## monoclinic InVO4 (C2/m), Te substituting for In (site 1 of 2), 25% Te
r2SCAN+rVV10 results
net spin magnetic moment per cell: 1 Bohr magnetons
highest spin magnetic moment among all atomic sites: 0.178 Bohr magnetons

## trigonal Ta2Pt2Se5Te3 (P3m1, #156)
SOGGA results
electronic DOS in a window of about ±0.4 eV centered on the Fermi energy: 0.422 states/eV per atom

## monoclinic Cd2SeTe (Cm, #8), arsenic-on-tellurium substitution (As_{Te}) (site 3 of 4), 25% As
HSE06 results
calculated max. energy gap near EF: 0.726 eV
calculated occupied-unoccupied gap: 0.000 eV

## rhombohedral Mg4IrRh3 (R-3m, #166)
SevenNet-l3i5 (machine-learned potential) results
formation energy per atom: -0.43 eV per atom

## (001)-oriented orthorhombic MgScGa surface (Pnma, #62), 16.6 Å film
r2SCAN results
surface energy per unit area: 1.37 J m⁻²

## ZrVGe (I4/mmm), (001) surface, 7.2 Å film
PBEsol results
electronic DOS in a window of about ±0.2 eV centered on the Fermi energy: 0.849 states/eV per atom

## monoclinic In2PSb (Pm, #6), aluminum-on-indium substitution (Al_{In}) (site 4 of 6), 1 in 12
r2SCAN results
cell length a: 6.175 angstrom
b-axis lattice constant: 4.382 angstrom
cell length c: 13.13 angstrom
doped-site bond distance d_avg, averaged over the 4 nearest neighbours: 2.533 angstrom
ΔV/V (per-atom volumes): -1.761 %

## ScZrRuIr (F-43m)
PBEsol results
Poisson's ratio (Voigt–Reuss–Hill average): 0.306
vL (polycrystal): 5.327 km s⁻¹
transverse elastic wave velocity in the polycrystal: 2.819 km s⁻¹
θD^el: 367.8 K

## (001)-oriented cubic SnO2 surface (Fd-3m, #227), 11.2 Å film
r2SCAN results
surface energy per unit area: 1.05 J m⁻²

## (100)-oriented monoclinic Pd2TeSe2S surface (P2_1, #4), 6.1 Å film
HSE06 results
calculated lowest direct band-gap energy E_dir: 1.560 eV

## Sc4GaC2Bi (P-6m2)
r2SCAN+D3(BJ) results
formation energy per atom: -0.78 eV per atom

## CrIr3 (Pm-3m), (111) surface, 8.7 Å film
PBEsol results
magnetic moment: 0.23 μB per atom

## cubic NbW2 (Fd-3m, #227), hafnium-on-niobium substitution (Hf_{Nb}), 1 in 8
r2SCAN results
cell length a: 7.497 angstrom
doped-site bond distance d_avg, averaged over the 16 nearest neighbours: 3.144 angstrom
ΔV/V (per-atom volumes): 0.490 %

## trigonal Ba2SrAl2SnO9 (P-3m1, #164)
MS-B86bl results
electronic DOS in a window of about ±0.4 eV centered on the Fermi energy: 0.713 states/eV per atom
energy relative to the composition-weighted average of Sr3Al2SnO9 and Ba3Al2SnO9 in their P-3m1 forms: 1.001 meV/atom

## (101)-oriented tetragonal ScTi2Ga4 surface (I4/mmm, #139), 8.3 Å film
r2SCAN results
electronic DOS in a window of about ±0.2 eV centered on the Fermi energy: 0.876 states/eV per atom

## monoclinic Au3InGaSb (P2_1/m, #11)
LDA results
electronic DOS in a window of about ±0.4 eV centered on the Fermi energy: 0.396 states/eV per atom